According to r2SCAN meta-GGA, MgZnGeS4 (I-4, #82) (uniaxially strained by +2.4% along [110], zero transverse strain) has a mean distance to the nearest neighbour of 2.284 Å, a shortest distance from Zn to its first shell of neighbours of 2.342 Å and a longest distance from Zn to its first shell of neighbours of 2.344 Å. According to GAM, SrCa2Te3 (P-3m1, #164) has an elastic Debye temperature of 218.5 K.